DFT results

initially bare Rh(100), after adsorbing 7.0 O per nm², 1.15 nm² cell | r2SCAN+rVV10 (remark: from a provisional projection; its electronic state is in doubt) | average O–Rh ICOHP of added O bonded to 3 Rh -3.14 eV | ICOBI_avg (O–Rh) for added O with 3 O–Rh bonds 0.44